Computed values

Task: estimate the r2SCAN+rVV10 result for triclinic C32H36N2O4S2 (P-1, #2).
Answer: energy separation ΔE to the next valence band 0.86 eV